Relaxed structures from a DFT study of the reaction AlCl3 → AlCl2* + Cl* (dissociative adsorption) on bare monoclinic HfO2(-111)

They can include metastable forms, forms that only their symmetry keeps from distorting, and reference structures, such as a clean host or a free molecule. Many lattices were held, and may come from another functional. Learned potentials proposed many of the starting structures, and made any amorphous part.

A slab (1 Al, 3 Cl, 36 Hf and 72 O atoms), relaxed in r2SCAN+rVV10 with the first 36 atoms held:
112
Lattice="11.8704 0 0 -4.9449 11.0328 0 0 0 25" pbc="T T F"
O 7.924 3.174 6
O 2.319 6.852 6
O -3.286 10.529 6
O 10.59 0.416 6.448
O 4.985 4.093 6.448
O -0.62 7.771 6.448
O 4.385 0.5 6.553
O -1.22 4.177 6.553
O 5.045 7.855 6.553
O 8.164 0.628 6.949
Hf 9.442 2.306 6.904
O 2.559 4.306 6.949
Hf 3.837 5.984 6.904
O -3.046 7.983 6.949
Hf -1.768 9.662 6.904
O 1.771 1.988 7.136
O 8.036 5.665 7.136
O 2.431 9.343 7.136
Hf 3.79 2.556 7.16
Hf -1.815 6.234 7.16
Hf 4.451 9.911 7.16
Hf 6.25 0.095 7.445
Hf 0.579 0.316 7.425
Hf 0.645 3.773 7.445
Hf 6.844 3.994 7.425
Hf 6.91 7.45 7.445
Hf 1.239 7.671 7.425
O 5.826 2.098 7.943
O 0.221 5.776 7.943
O 6.486 9.454 7.943
O -0.571 2.208 8.154
O 5.695 5.886 8.154
O 0.09 9.564 8.154
O 8.513 3.06 8.492
O 2.908 6.738 8.492
O -2.697 10.416 8.492
O 3.729 2.881 9.139
O -1.859 6.559 9.126
O 4.391 10.242 9.133
O 6.632 0.183 9.502
O 1.034 3.858 9.505
O 7.291 7.535 9.496
O 0.224 0.263 9.727
O 6.496 3.941 9.736
O 0.894 7.611 9.733
Hf -0.109 5.694 10.03
Hf 6.142 9.383 10.029
Hf 5.477 2.032 10.053
O 4.217 0.429 10.223
O -1.389 4.106 10.218
O 4.879 7.784 10.221
Hf -0.284 2.243 10.273
Hf 5.967 5.925 10.295
Hf 0.38 9.595 10.268
Hf 8.534 3.51 10.474
O 4.024 5.355 10.549
Hf 2.936 7.21 10.501
O -1.571 9.027 10.538
Hf -2.676 10.888 10.496
O 9.633 1.672 10.555
Hf 8.363 0.08 10.749
Hf -2.827 7.447 10.712
Hf 2.79 3.74 10.771
O 8.056 5.511 11.006
O 2.426 9.194 11.042
O 1.746 1.832 11.052
O 7.216 1.92 11.293
O 1.63 5.59 11.292
O -3.995 9.263 11.265
O -1.072 6.582 11.627
O 5.174 10.26 11.639
O 4.536 2.924 11.661
O -0.312 2.674 12.292
O 6.008 6.314 12.308
O 0.373 9.998 12.279
O 8.718 3.574 12.617
O 3.237 7.266 12.641
O -2.416 10.879 12.592
O 8.018 0.01 12.835
O -3.174 7.338 12.799
O 2.39 3.626 12.863
Hf 7.769 5.434 13.184
Hf 1.372 1.742 13.334
Hf 2.022 5.662 13.324
Hf 2.059 9.137 13.341
Hf -3.613 9.33 13.321
Hf 7.584 1.994 13.375
Hf -1.109 6.893 13.599
O 0.903 7.444 13.647
Hf 5.113 10.578 13.611
O 0.207 0.069 13.665
O 5.657 1.444 13.696
Hf 4.385 3.143 13.718
O 0.109 5.128 13.816
O 6.34 8.777 13.793
Hf -1.188 3.457 13.899
Hf 5.01 7.192 13.937
Hf -0.557 10.788 13.858
O 6.53 3.82 14.042
O 3.952 5.225 14.023
O 9.469 1.595 14.197
O -2.306 5.352 14.24
O -1.741 8.926 14.2
O 3.209 1.566 14.291
O 3.923 9.065 14.299
O 6.729 6.229 14.729
O 0.319 2.587 14.776
O 0.983 9.967 14.764
Al 6.191 4.866 15.727
Cl 4.657 3.345 16.315
Cl 4.671 6.707 16.464
Cl 7.815 4.328 16.993

A slab (1 Al, 3 Cl, 36 Hf and 72 O atoms), relaxed in r2SCAN+rVV10 with the first 36 atoms held:
112
Lattice="11.8704 0 0 -4.9449 11.0328 0 0 0 25" pbc="T T F"
O 7.924 3.174 6
O 2.319 6.852 6
O -3.286 10.529 6
O 10.59 0.416 6.448
O 4.985 4.093 6.448
O -0.62 7.771 6.448
O 4.385 0.5 6.553
O -1.22 4.177 6.553
O 5.045 7.855 6.553
O 8.164 0.628 6.949
Hf 9.442 2.306 6.904
O 2.559 4.306 6.949
Hf 3.837 5.984 6.904
O -3.046 7.983 6.949
Hf -1.768 9.662 6.904
O 1.771 1.988 7.136
O 8.036 5.665 7.136
O 2.431 9.343 7.136
Hf 3.79 2.556 7.16
Hf -1.815 6.234 7.16
Hf 4.451 9.911 7.16
Hf 6.25 0.095 7.445
Hf 0.579 0.316 7.425
Hf 0.645 3.773 7.445
Hf 6.844 3.994 7.425
Hf 6.91 7.45 7.445
Hf 1.239 7.671 7.425
O 5.826 2.098 7.943
O 0.221 5.776 7.943
O 6.486 9.454 7.943
O -0.571 2.208 8.154
O 5.695 5.886 8.154
O 0.09 9.564 8.154
O 8.513 3.06 8.492
O 2.908 6.738 8.492
O -2.697 10.416 8.492
O 3.729 2.901 9.142
O -1.86 6.573 9.119
O 4.399 10.25 9.128
O 6.635 0.189 9.498
O 1.038 3.855 9.506
O 7.294 7.535 9.492
O 0.23 0.272 9.727
O 6.499 3.949 9.735
O 0.884 7.612 9.737
Hf 5.471 2.035 10.039
Hf -0.094 5.694 10.039
Hf 6.146 9.381 10.025
O 4.212 0.434 10.186
O -1.39 4.104 10.186
O 4.878 7.785 10.211
Hf -0.284 2.25 10.276
Hf 5.962 5.935 10.284
Hf 0.387 9.601 10.273
Hf 8.541 3.518 10.469
Hf 2.919 7.201 10.509
Hf -2.672 10.905 10.497
O 9.635 1.678 10.575
O 4.041 5.354 10.558
O -1.557 9.032 10.579
Hf 8.364 0.074 10.735
Hf -2.822 7.454 10.698
Hf 2.771 3.768 10.792
O 8.039 5.518 11.027
O 2.433 9.194 11.025
O 1.746 1.846 11.066
O 7.22 1.927 11.283
O 1.635 5.589 11.296
O -3.988 9.275 11.259
O -1.138 6.519 11.606
O 5.189 10.258 11.624
O 4.526 2.9 11.663
O -0.296 2.726 12.294
O 6.053 6.387 12.319
O 0.428 10.118 12.258
O 8.74 3.61 12.609
O 3.268 7.27 12.617
O -2.394 10.907 12.592
O 8.033 0.002 12.817
O -3.179 7.354 12.803
O 2.38 3.657 12.894
Hf 7.782 5.472 13.173
Hf 1.386 1.772 13.342
Hf 7.631 1.973 13.338
O 0.835 7.5 13.313
Hf 2.075 9.134 13.341
Hf -3.604 9.349 13.312
Hf 2.049 5.712 13.438
Hf -1.108 6.927 13.562
Hf 5.145 10.589 13.589
O 0.229 0.084 13.653
Hf 4.401 3.146 13.676
O 5.705 1.465 13.775
O 4.108 5.172 13.843
O 6.378 8.757 13.828
Hf -0.535 10.807 13.849
Hf -1.175 3.497 13.903
O 0.104 5.187 13.873
Hf 4.976 7.165 13.888
O 6.608 3.792 13.99
O 9.501 1.598 14.161
O -1.728 8.944 14.181
O 3.225 1.591 14.311
O -2.339 5.388 14.251
O 3.974 9.095 14.258
O 0.315 2.603 14.783
O 0.972 9.924 14.759
O 6.554 6.161 14.907
Al 6.463 4.567 15.623
Cl 2.722 6.808 15.65
Cl 4.686 3.608 16.389
Cl 8.107 3.925 16.796

A slab (1 Al, 3 Cl, 36 Hf and 72 O atoms), relaxed in r2SCAN+rVV10 with the first 36 atoms held:
112
Lattice="11.8704 0 0 -4.9449 11.0328 0 0 0 25" pbc="T T F"
O 7.925 3.174 6
O 2.319 6.852 6
O -3.286 10.529 6
O 10.59 0.415 6.448
O 4.985 4.093 6.448
O -0.62 7.771 6.448
O 4.385 0.5 6.553
O -1.22 4.177 6.553
O 5.045 7.855 6.553
O 8.164 0.628 6.949
Hf 9.442 2.306 6.904
O 2.559 4.306 6.949
Hf 3.837 5.984 6.904
O -3.046 7.983 6.949
Hf -1.768 9.662 6.904
O 1.771 1.988 7.136
O 8.036 5.665 7.136
O 2.431 9.343 7.136
Hf 3.791 2.556 7.16
Hf -1.815 6.234 7.16
Hf 4.451 9.911 7.16
Hf 6.25 0.095 7.445
Hf 0.579 0.316 7.425
Hf 0.645 3.773 7.445
Hf 6.844 3.994 7.425
Hf 6.91 7.45 7.445
Hf 1.239 7.671 7.425
O 5.826 2.099 7.943
O 0.221 5.776 7.943
O 6.486 9.454 7.943
O -0.571 2.208 8.154
O 5.695 5.886 8.154
O 0.089 9.564 8.154
O 8.513 3.061 8.492
O 2.908 6.738 8.492
O -2.697 10.416 8.492
O 3.736 2.902 9.132
O -1.867 6.569 9.131
O 4.4 10.244 9.128
O 6.633 0.183 9.496
O 1.035 3.861 9.502
O 7.295 7.536 9.5
O 0.229 0.263 9.73
O 6.494 3.95 9.733
O 0.885 7.615 9.729
Hf 5.474 2.037 10.043
Hf -0.116 5.7 10.03
Hf 6.15 9.382 10.029
O 4.212 0.43 10.186
O -1.388 4.107 10.188
O 4.873 7.788 10.196
Hf -0.278 2.246 10.272
Hf 5.968 5.931 10.295
Hf 0.377 9.603 10.265
Hf 8.542 3.524 10.478
Hf 2.93 7.217 10.491
Hf -2.672 10.895 10.501
O 9.647 1.672 10.567
O 4.035 5.36 10.587
O -1.567 9.029 10.57
Hf 8.371 0.079 10.729
Hf -2.831 7.447 10.733
Hf 2.781 3.745 10.764
O 1.761 1.837 11.043
O 8.03 5.513 11.038
O 2.417 9.197 11.027
O 7.233 1.923 11.253
O 1.621 5.6 11.28
O -3.989 9.271 11.276
O -1.096 6.559 11.64
O 5.18 10.244 11.637
O 4.501 2.876 11.654
O -0.258 2.721 12.279
O 6.024 6.43 12.313
O 0.394 10.089 12.267
O 8.843 3.585 12.598
O 3.228 7.277 12.623
O -2.392 10.916 12.614
O 8.026 0.017 12.804
O -3.181 7.349 12.823
O 2.415 3.67 12.854
Hf 7.732 5.408 13.215
Hf 1.416 1.777 13.34
Hf 7.596 2.006 13.305
Hf 1.994 5.685 13.317
Hf 2.045 9.162 13.32
Hf -3.608 9.351 13.331
O 6.489 3.801 13.475
O 0.215 0.1 13.617
Hf -1.145 6.904 13.613
O 0.872 7.473 13.589
Hf 5.124 10.603 13.602
Hf 4.462 3.233 13.686
O 5.704 1.471 13.809
Hf -1.18 3.468 13.876
O 0.088 5.158 13.851
Hf 4.985 7.212 13.879
O 6.36 8.799 13.879
Hf -0.539 10.843 13.866
O 3.889 5.3 14.111
O 9.475 1.605 14.192
O -1.741 8.948 14.209
O 3.264 1.652 14.313
O -2.35 5.352 14.296
O 3.918 9.081 14.255
O 0.329 2.588 14.77
O 6.615 6.139 14.804
O 0.977 9.958 14.76
Cl 5.214 3.581 16.321
Al 6.104 5.599 16.375
Cl 4.51 7.099 16.581
Cl 7.557 5.642 17.878

A slab (1 Al, 3 Cl, 36 Hf and 72 O atoms), relaxed in r2SCAN+rVV10 with the first 36 atoms held:
112
Lattice="11.8704 0 0 -4.9449 11.0328 0 0 0 25" pbc="T T F"
O 7.925 3.174 6
O 2.319 6.852 6
O -3.286 10.529 6
O 10.59 0.415 6.448
O 4.985 4.093 6.448
O -0.62 7.771 6.448
O 4.385 0.5 6.553
O -1.22 4.177 6.553
O 5.045 7.855 6.553
O 8.164 0.628 6.949
Hf 9.442 2.306 6.904
O 2.559 4.306 6.949
Hf 3.837 5.984 6.904
O -3.046 7.983 6.949
Hf -1.768 9.662 6.904
O 1.771 1.988 7.136
O 8.036 5.665 7.136
O 2.431 9.343 7.136
Hf 3.791 2.556 7.16
Hf -1.815 6.234 7.16
Hf 4.451 9.911 7.16
Hf 6.25 0.095 7.445
Hf 0.579 0.316 7.425
Hf 0.645 3.773 7.445
Hf 6.844 3.994 7.425
Hf 6.91 7.45 7.445
Hf 1.239 7.671 7.425
O 5.826 2.099 7.943
O 0.221 5.776 7.943
O 6.486 9.454 7.943
O -0.571 2.208 8.154
O 5.695 5.886 8.154
O 0.089 9.564 8.154
O 8.513 3.061 8.492
O 2.908 6.738 8.492
O -2.697 10.416 8.492
O 3.737 2.904 9.132
O -1.865 6.586 9.13
O 4.398 10.247 9.127
O 6.637 0.178 9.495
O 1.033 3.866 9.501
O 7.299 7.539 9.5
O 0.227 0.265 9.726
O 6.493 3.947 9.732
O 0.89 7.621 9.733
Hf 5.484 2.032 10.026
Hf 6.149 9.376 10.027
Hf -0.122 5.709 10.052
O 4.215 0.43 10.176
O -1.394 4.106 10.172
O 4.87 7.785 10.19
Hf -0.283 2.253 10.266
Hf 5.984 5.932 10.28
Hf 0.365 9.602 10.27
Hf 8.538 3.545 10.499
Hf 2.932 7.183 10.487
Hf -2.675 10.905 10.485
O 9.644 1.677 10.57
O 4.045 5.35 10.578
O -1.559 9.036 10.6
Hf 8.38 0.099 10.721
Hf 2.758 3.765 10.757
Hf -2.823 7.424 10.757
O 1.757 1.849 11.03
O 2.427 9.183 11.037
O 8.02 5.523 11.05
O 7.218 1.921 11.267
O 1.628 5.6 11.29
O -3.981 9.282 11.271
O 4.506 2.867 11.644
O -1.132 6.521 11.642
O 5.174 10.246 11.627
O -0.258 2.749 12.267
O 6.02 6.443 12.284
O 0.451 10.148 12.285
O 8.829 3.558 12.599
O 3.233 7.273 12.628
O -2.357 10.963 12.59
O 8.027 0.002 12.806
O 2.411 3.695 12.844
O -3.163 7.374 12.865
Hf 2.15 9.086 13.19
Hf 1.405 1.822 13.331
Hf 7.613 1.996 13.323
Hf 7.674 5.46 13.333
Hf -3.613 9.386 13.311
Hf 2.012 5.708 13.395
O 0.821 7.517 13.363
O 0.228 0.137 13.571
Hf 4.482 3.219 13.608
O 6.494 3.771 13.599
Hf 5.135 10.611 13.593
Hf -1.155 6.906 13.669
O 0.097 5.175 13.832
Hf -0.593 10.848 13.811
O 5.733 1.418 13.914
Hf -1.195 3.497 13.859
Hf 5.089 7.156 13.9
O 6.365 8.854 13.869
O 3.985 5.213 14.089
O 9.479 1.601 14.201
O -1.742 9.07 14.171
O 3.278 1.663 14.297
O -2.35 5.319 14.292
O 3.933 9.094 14.261
O 0.325 2.615 14.762
O 6.608 6.275 14.774
O 0.949 9.739 14.847
Cl 2.481 6.97 15.877
Al 0.972 8.616 16.191
Cl -0.762 7.279 16.324
Cl 1.336 9.55 18.025

A slab (1 Al, 3 Cl, 36 Hf and 72 O atoms), relaxed in r2SCAN+rVV10 with the first 36 atoms held:
112
Lattice="11.8704 0 0 -4.9449 11.0328 0 0 0 25" pbc="T T F"
O 7.925 3.174 6
O 2.319 6.852 6
O -3.286 10.529 6
O 10.59 0.415 6.448
O 4.985 4.093 6.448
O -0.62 7.771 6.448
O 4.385 0.5 6.553
O -1.22 4.177 6.553
O 5.045 7.855 6.553
O 8.164 0.628 6.949
Hf 9.442 2.306 6.904
O 2.559 4.306 6.949
Hf 3.837 5.984 6.904
O -3.046 7.983 6.949
Hf -1.768 9.662 6.904
O 1.771 1.988 7.136
O 8.036 5.665 7.136
O 2.431 9.343 7.136
Hf 3.791 2.556 7.16
Hf -1.815 6.234 7.16
Hf 4.451 9.911 7.16
Hf 6.25 0.095 7.445
Hf 0.579 0.316 7.425
Hf 0.645 3.773 7.445
Hf 6.844 3.994 7.425
Hf 6.91 7.45 7.445
Hf 1.239 7.671 7.425
O 5.826 2.099 7.943
O 0.221 5.776 7.943
O 6.486 9.454 7.943
O -0.571 2.208 8.154
O 5.695 5.886 8.154
O 0.089 9.564 8.154
O 8.513 3.061 8.492
O 2.908 6.738 8.492
O -2.697 10.416 8.492
O 3.736 2.902 9.132
O -1.868 6.568 9.131
O 4.4 10.245 9.128
O 6.632 0.183 9.496
O 1.035 3.861 9.502
O 7.295 7.536 9.5
O 0.229 0.263 9.729
O 6.493 3.95 9.733
O 0.885 7.615 9.73
Hf 5.474 2.036 10.043
Hf -0.117 5.7 10.03
Hf 6.15 9.381 10.03
O 4.211 0.43 10.186
O -1.388 4.106 10.19
O 4.873 7.788 10.198
Hf -0.279 2.245 10.272
Hf 5.968 5.931 10.295
Hf 0.376 9.602 10.265
Hf 8.541 3.524 10.478
Hf 2.93 7.217 10.492
Hf -2.672 10.894 10.5
O 9.646 1.672 10.565
O 4.034 5.36 10.587
O -1.568 9.028 10.568
Hf 8.371 0.079 10.729
Hf -2.831 7.446 10.733
Hf 2.781 3.745 10.765
O 1.76 1.837 11.044
O 8.03 5.513 11.039
O 2.417 9.197 11.027
O 7.232 1.923 11.254
O 1.62 5.599 11.281
O -3.99 9.27 11.276
O -1.096 6.56 11.639
O 5.179 10.243 11.637
O 4.501 2.877 11.653
O -0.26 2.715 12.281
O 6.024 6.428 12.314
O 0.393 10.087 12.267
O 8.84 3.585 12.6
O 3.226 7.278 12.623
O -2.396 10.914 12.612
O 8.025 0.016 12.805
O -3.182 7.348 12.824
O 2.414 3.669 12.855
Hf 7.732 5.407 13.217
Hf 1.416 1.774 13.339
Hf 7.595 2.005 13.306
Hf 1.993 5.685 13.318
Hf 2.045 9.161 13.32
Hf -3.609 9.349 13.331
O 6.489 3.799 13.483
O 0.214 0.098 13.622
Hf -1.145 6.904 13.613
O 0.871 7.472 13.592
Hf 5.124 10.601 13.603
Hf 4.46 3.23 13.686
O 5.702 1.469 13.806
O 0.087 5.156 13.849
Hf -1.179 3.466 13.877
Hf 4.982 7.21 13.878
O 6.359 8.797 13.88
Hf -0.541 10.841 13.865
O 3.889 5.302 14.11
O 9.474 1.605 14.194
O -1.741 8.948 14.205
O 3.263 1.648 14.311
O -2.351 5.354 14.298
O 3.917 9.079 14.256
O 0.331 2.59 14.771
O 6.612 6.133 14.808
O 0.977 9.959 14.759
Cl 5.174 3.572 16.318
Al 6.086 5.582 16.371
Cl 4.509 7.1 16.579
Cl 7.515 5.587 17.897

A slab (1 Al, 3 Cl, 36 Hf and 72 O atoms), relaxed in r2SCAN+rVV10 with the first 36 atoms held:
112
Lattice="11.8704 0 0 -4.9449 11.0328 0 0 0 25" pbc="T T F"
O 7.925 3.174 6
O 2.319 6.852 6
O -3.286 10.529 6
O 10.59 0.415 6.448
O 4.985 4.093 6.448
O -0.62 7.771 6.448
O 4.385 0.5 6.553
O -1.22 4.177 6.553
O 5.045 7.855 6.553
O 8.164 0.628 6.949
Hf 9.442 2.306 6.904
O 2.559 4.306 6.949
Hf 3.837 5.984 6.904
O -3.046 7.983 6.949
Hf -1.768 9.662 6.904
O 1.771 1.988 7.136
O 8.036 5.665 7.136
O 2.431 9.343 7.136
Hf 3.791 2.556 7.16
Hf -1.815 6.234 7.16
Hf 4.451 9.911 7.16
Hf 6.25 0.095 7.445
Hf 0.579 0.316 7.425
Hf 0.645 3.773 7.445
Hf 6.844 3.994 7.425
Hf 6.91 7.45 7.445
Hf 1.239 7.671 7.425
O 5.826 2.099 7.943
O 0.221 5.776 7.943
O 6.486 9.454 7.943
O -0.571 2.208 8.154
O 5.695 5.886 8.154
O 0.089 9.564 8.154
O 8.513 3.061 8.492
O 2.908 6.738 8.492
O -2.697 10.416 8.492
O 3.736 2.903 9.132
O -1.867 6.569 9.131
O 4.4 10.245 9.128
O 6.633 0.183 9.496
O 1.035 3.861 9.502
O 7.295 7.536 9.5
O 0.229 0.263 9.729
O 6.493 3.95 9.733
O 0.885 7.615 9.73
Hf 5.474 2.037 10.043
Hf -0.116 5.7 10.03
Hf 6.15 9.382 10.029
O 4.212 0.43 10.187
O -1.388 4.107 10.189
O 4.872 7.788 10.196
Hf -0.278 2.246 10.273
Hf 5.968 5.931 10.294
Hf 0.377 9.603 10.265
Hf 8.542 3.524 10.478
Hf 2.93 7.217 10.492
Hf -2.672 10.895 10.501
O 9.647 1.672 10.567
O 4.035 5.36 10.588
O -1.567 9.029 10.571
Hf 8.371 0.079 10.729
Hf -2.831 7.447 10.733
Hf 2.781 3.745 10.764
O 1.761 1.838 11.043
O 8.03 5.513 11.038
O 2.417 9.197 11.027
O 7.232 1.923 11.254
O 1.621 5.6 11.281
O -3.989 9.271 11.276
O -1.096 6.559 11.64
O 5.179 10.243 11.637
O 4.501 2.876 11.654
O -0.257 2.722 12.279
O 6.023 6.429 12.312
O 0.395 10.09 12.267
O 8.843 3.585 12.598
O 3.228 7.277 12.623
O -2.393 10.916 12.614
O 8.026 0.017 12.805
O -3.181 7.35 12.823
O 2.415 3.67 12.855
Hf 7.733 5.408 13.214
Hf 1.416 1.777 13.341
Hf 7.596 2.006 13.305
Hf 1.994 5.685 13.318
Hf 2.046 9.162 13.32
Hf -3.608 9.351 13.331
O 6.49 3.801 13.475
O 0.215 0.1 13.619
Hf -1.145 6.905 13.613
O 0.872 7.473 13.59
Hf 5.124 10.602 13.602
Hf 4.463 3.233 13.686
O 5.705 1.471 13.811
Hf -1.18 3.468 13.876
O 0.088 5.158 13.851
Hf 4.985 7.212 13.879
O 6.359 8.8 13.879
Hf -0.539 10.844 13.866
O 3.889 5.301 14.112
O 9.475 1.606 14.191
O -1.741 8.948 14.208
O 3.264 1.653 14.314
O -2.35 5.352 14.296
O 3.918 9.081 14.256
O 0.328 2.587 14.77
O 6.616 6.14 14.802
O 0.978 9.96 14.76
Cl 5.22 3.584 16.322
Al 6.11 5.601 16.375
Cl 4.516 7.101 16.584
Cl 7.572 5.645 17.87

A slab (1 Al, 3 Cl, 36 Hf and 72 O atoms), relaxed in r2SCAN+rVV10 with the first 36 atoms held:
112
Lattice="11.8704 0 0 -4.9449 11.0328 0 0 0 25" pbc="T T F"
O 7.925 3.174 6
O 2.319 6.852 6
O -3.286 10.529 6
O 10.59 0.415 6.448
O 4.985 4.093 6.448
O -0.62 7.771 6.448
O 4.385 0.5 6.553
O -1.22 4.177 6.553
O 5.045 7.855 6.553
O 8.164 0.628 6.949
Hf 9.442 2.306 6.904
O 2.559 4.306 6.949
Hf 3.837 5.984 6.904
O -3.046 7.983 6.949
Hf -1.768 9.662 6.904
O 1.771 1.988 7.136
O 8.036 5.665 7.136
O 2.431 9.343 7.136
Hf 3.791 2.556 7.16
Hf -1.815 6.234 7.16
Hf 4.451 9.911 7.16
Hf 6.25 0.095 7.445
Hf 0.579 0.316 7.425
Hf 0.645 3.773 7.445
Hf 6.844 3.994 7.425
Hf 6.91 7.45 7.445
Hf 1.239 7.671 7.425
O 5.826 2.099 7.943
O 0.221 5.776 7.943
O 6.486 9.454 7.943
O -0.571 2.208 8.154
O 5.695 5.886 8.154
O 0.089 9.564 8.154
O 8.513 3.061 8.492
O 2.908 6.738 8.492
O -2.697 10.416 8.492
O 3.739 2.895 9.128
O -1.876 6.578 9.142
O 4.405 10.251 9.119
O 6.633 0.18 9.493
O 1.029 3.866 9.497
O 7.303 7.532 9.506
O 0.224 0.257 9.737
O 6.495 3.949 9.727
O 0.893 7.626 9.735
Hf 5.486 2.025 10.025
Hf -0.134 5.713 10.04
Hf 6.171 9.372 10.038
O 4.218 0.429 10.212
O -1.393 4.111 10.187
O 4.875 7.781 10.187
Hf -0.273 2.245 10.273
Hf 5.981 5.928 10.276
Hf 0.356 9.612 10.285
Hf 8.538 3.549 10.497
Hf 2.936 7.195 10.469
Hf -2.686 10.878 10.508
O 9.653 1.677 10.579
O 4.03 5.356 10.575
O -1.565 9.031 10.558
Hf 8.388 0.099 10.698
Hf 2.759 3.751 10.736
Hf -2.834 7.445 10.791
O 1.773 1.838 11.025
O 2.435 9.195 11.027
O 8.012 5.523 11.066
O 7.222 1.92 11.259
O 1.615 5.605 11.284
O -3.97 9.266 11.295
O 4.528 2.903 11.624
O 5.127 10.197 11.605
O -1.08 6.577 11.663
O -0.232 2.763 12.258
O 5.969 6.4 12.295
O 0.447 10.063 12.32
O 8.816 3.552 12.592
O 3.136 7.287 12.61
O -2.336 10.947 12.618
O 2.427 3.679 12.818
O 3.086 11.031 12.801
O -3.225 7.333 12.893
Hf 2.177 9.15 13.171
O 0.175 0.144 13.311
Hf 1.415 1.778 13.34
Hf 7.606 1.994 13.313
Hf 7.651 5.449 13.343
Hf 2.026 5.651 13.339
Hf -3.557 9.388 13.438
Hf 4.485 3.232 13.588
Hf 5.157 10.604 13.561
O 6.494 3.761 13.658
Hf -1.204 6.823 13.675
O 5.717 1.4 13.827
Hf -1.195 3.451 13.849
O 0.1 5.142 13.775
O -1.498 8.848 13.845
Hf 5.089 7.173 13.904
O 6.369 8.863 13.871
Hf -0.629 10.841 13.889
O 0.999 7.47 13.982
O 9.481 1.588 14.182
O 3.898 5.274 14.16
O 3.927 9.067 14.249
O 3.314 1.739 14.258
O 9.491 5.269 14.312
O 0.311 2.567 14.759
O 6.581 6.283 14.784
O 0.951 9.835 14.909
Al 0.864 8.238 15.618
Cl -2.884 10.485 15.65
Cl -0.91 7.287 16.394
Cl 2.525 7.566 16.754

A slab (1 Al, 3 Cl, 36 Hf and 72 O atoms), relaxed in r2SCAN+rVV10 with the first 36 atoms held:
112
Lattice="11.8704 0 0 -4.9449 11.0328 0 0 0 25" pbc="T T F"
O 7.924 3.174 6
O 2.319 6.852 6
O -3.286 10.529 6
O 10.59 0.416 6.448
O 4.985 4.093 6.448
O -0.62 7.771 6.448
O 4.385 0.5 6.553
O -1.22 4.177 6.553
O 5.045 7.855 6.553
O 8.164 0.628 6.949
Hf 9.442 2.306 6.904
O 2.559 4.306 6.949
Hf 3.837 5.984 6.904
O -3.046 7.983 6.949
Hf -1.768 9.662 6.904
O 1.771 1.988 7.136
O 8.036 5.665 7.136
O 2.431 9.343 7.136
Hf 3.79 2.556 7.16
Hf -1.815 6.234 7.16
Hf 4.451 9.911 7.16
Hf 6.25 0.095 7.445
Hf 0.579 0.316 7.425
Hf 0.645 3.773 7.445
Hf 6.844 3.994 7.425
Hf 6.91 7.45 7.445
Hf 1.239 7.671 7.425
O 5.826 2.098 7.943
O 0.221 5.776 7.943
O 6.486 9.454 7.943
O -0.571 2.208 8.154
O 5.695 5.886 8.154
O 0.09 9.564 8.154
O 8.513 3.06 8.492
O 2.908 6.738 8.492
O -2.697 10.416 8.492
O 3.725 2.893 9.128
O -1.862 6.569 9.131
O 4.391 10.234 9.124
O 6.621 0.172 9.493
O 1.039 3.871 9.507
O 7.294 7.533 9.5
O 0.229 0.257 9.732
O 6.491 3.948 9.719
O 0.886 7.614 9.725
Hf 5.486 2.027 10.022
Hf -0.106 5.702 10.044
Hf 6.133 9.379 10.035
O 4.215 0.418 10.236
O -1.382 4.104 10.187
O 4.883 7.775 10.218
Hf -0.272 2.248 10.266
Hf 5.98 5.916 10.286
Hf 0.358 9.588 10.261
Hf 8.539 3.528 10.491
Hf 2.939 7.198 10.498
Hf -2.682 10.878 10.5
O 9.661 1.676 10.561
O 4.035 5.364 10.573
O -1.585 9.015 10.563
Hf 8.372 0.117 10.71
Hf -2.847 7.42 10.738
Hf 2.754 3.775 10.77
O 1.773 1.822 11.045
O 8.037 5.503 11.033
O 2.404 9.19 11.027
O 7.232 1.94 11.244
O 1.648 5.639 11.318
O -4.015 9.26 11.301
O 4.5 2.913 11.585
O -1.129 6.526 11.632
O 5.155 10.249 11.625
O -0.219 2.762 12.258
O 6.034 6.317 12.318
O 0.37 9.974 12.304
O 8.819 3.56 12.619
O -2.406 10.867 12.627
O 3.303 7.399 12.692
O 8.003 0.005 12.751
O -3.2 7.337 12.836
O 2.397 3.667 12.853
Hf 2.084 9.102 13.191
Hf 1.409 1.786 13.338
Hf 7.728 5.381 13.301
Hf 7.617 1.981 13.38
Hf 2.061 5.731 13.447
O 0.827 7.522 13.398
Hf -3.683 9.316 13.351
Hf 4.486 3.133 13.548
O 0.215 0.086 13.625
O 5.64 1.348 13.562
Hf -1.137 6.908 13.591
Hf 5.113 10.647 13.596
O 6.503 3.713 13.653
Hf -1.151 3.496 13.848
Hf -0.617 10.809 13.825
O 4.075 5.114 13.94
O 0.145 5.195 13.871
O 6.178 8.806 13.87
O 9.622 1.599 14.044
Hf 5.132 6.942 13.99
O -1.775 8.944 14.229
O 3.267 1.606 14.315
O -2.295 5.334 14.288
O 3.636 9.646 14.713
O 0.345 2.601 14.763
O 6.708 6.192 14.806
O 1.011 9.953 14.846
Cl 2.814 6.892 15.648
Al 2.413 10.233 15.883
Cl 7.429 1.434 16.008
Cl 2.484 9.612 17.874
